DFT results

Crystal	Method	Remark	Reaction energy with each species adsorbed separately [eV]
reaction Rh(C2H4)2(Cp)* + O* → Rh(cyclo[CCHCHCHCH])(C2H4)2* + OH* on Rh(100)	r2SCAN+rVV10//rev-vdW-DF2	this method puts whole depositions too far uphill; an adsorbate's ring lies on the surface, and has nearly left its metal	-0.59